First-principles data

Crystal  System  Functional  Remark  Electron affinity [eV]
Sn2Pb2I3Br5  two-dimensional crystal  HSEsol  doubtful: the cells may differ in a second way, such as a distortion that only some of them made, so their differences needn't come from the stated change  4.1